Computed values

B3LYP-D4/C-PCM with no outer waters run on aqueous [Ba(H2PO4)(H2O)8]⁺, tricapped trigonal prismatic, singlet, ligand bound by 1 phosphoryl O, protonated at phosphoryl O ×2; ligand, in any protonation state: phosphate finished: bond length from Ba to the ligand's phosphoryl O = 2.791 Å, minimum Ba–O(H2O) bond distance = 2.824 Å, length of the longest barium–water bond = 3.005 Å
LC-ωPBE-D3(BJ)/SMD//B3LYP-D4 with no outer waters run on aqueous conversion of [Hg(C2O4)(H2O)3] (distorted square pyramidal, singlet, ligand bound by 2 carboxyl O) to [Hg(C2HO4)(OH)] (linear, singlet, ligand bound by 1 carboxyl O, protonated at carboxyl O), balanced by liquid water; ligand, in any protonation state: oxalate (remark: not checked against measurements) finished: Gibbs energy change under standard-state conditions at 25 °C = -13.5 kJ mol⁻¹
HSE06-D3(BJ)//r2SCAN+rVV10 run on Si(100)-(2×1), with one Cl on each dimer atom, etch step (*Si)2(*SiCl)Si• + CH2F2(g) → (*Si)2(*SiCl)SiF + CH2F(g) (the dangling bond taking F from CH2F2), 1.18 nm² cell (remark: its k-points omit Γ, so the gap may be too wide) finished: theoretical pre-reaction bandgap of the thin slab with surface states = 1.48 eV, slab HOMO energy vs. vacuum before the reaction step = -6.32 eV, vacuum-referenced lowest unoccupied eigenvalue of the slab prior to the step = -4.84 eV, theoretical thin-slab E_gap incl. surface states after reaction and desorption of any volatile product = 1.95 eV, E_HOMO − E_vac of the slab (after the step, any gaseous product desorbed) = -6.61 eV, E_LUMO − E_vac of the slab (after the step, any gaseous product desorbed) = -4.66 eV
DFT (r2SCAN) run on low-density amorphous InGaZnO4 (5.24 g/cm³), H atom (neighbours Ga at 1.63 Å (which has 3 O), Zn at 1.73 Å (3 O); nearest O at 2.66 and 2.72 Å) at an O vacancy holding one H (charge +1; as H on metal; the missing O was bonded to 2 Ga and 1 Zn; nearest metals Ga at 1.7 Å, Zn at 1.8 Å, Ga at 2.8 Å, Zn at 3.4 Å and Ga at 3.7 Å) (remark: such values missed their lab check, which had only other elements; a learned potential made the glass; the structure isn't a minimum in HSE06; includes a lasting rearrangement of the glass) finished: ²H quadrupolar coupling constant (C_Q) = 0.094 MHz, quadrupolar asymmetry parameter ηQ = 0.08